With r2SCAN meta-GGA, we obtain for ordered Ta₀.₂Nb₀.₈C (space group Immm) an E_f of -0.6 eV per atom.

Calculations on Ni₆HfGe₄ (space group P6̄m2) with r2SCAN meta-GGA yield an E_f of -0.4 eV per atom.